Calculated properties

(101) surface of α-cristobalite SiO₂ with 4.9 Q³ silanols/nm², band of the symmetric Si-C stretch of CH3 bonded to Si (one mode per cell) at the reacting site after the step O-H* + SiMe3(NMe2) → O-SiMe3* + HNMe2, cell area 1.6 nm² | rev-vdW-DF2 (remark: such values missed their lab check in r2SCAN+rVV10; the product may have lower forms; less sure, as it couples to atoms that were held) | band position (harmonic approximation) 581 cm-1